Calculated properties

In$_5$Ga$_3$Se$_6$S$_2$ in P3m1 by PBE+D3(BJ) => electron band mass 0.10 m_e
pseudobrookite MgTi$_2$O$_5$, under biaxial strain of +2% in the (100) plane, other dimensions fixed by GGA-PBE (remark: doubtful) => electron band mass 1.88 m_e